First-principles data

Compound, Space group, Theory, Largest lasting moment of a d shell in the paramagnet [μB], Largest instantaneous moment of a d shell [μB]
CrPd2, Fmmm, PBEsol+DMFT, 3.793, 3.974